First-principles data

Calculations on the surface reaction MoO2(C2H5)F* + H* ⟶ MoO2F* + C2H6* on the Mo(110) slab with rev-vdW-DF2 (remark: the saddle is only one stage's, and another may be higher; DFT didn't follow the whole path) yield a transition-state Mo–C bond length for the bond being broken of 2.25 Å, a C-H separation at the saddle point for the nascent bond of 1.53 Å, a ν_imag of the transition state (magnitude, slab frozen) of 797 cm^-1, a transition-state net Bader charge of the adsorbate of -1.91 e and a zero-point vibrational energy correction to the forward reaction barrier of 0.04 eV.